Calculated properties

At the DFT (r2SCAN) level, 9R Li in R-3m shows a formation energy of 0.00 eV per atom.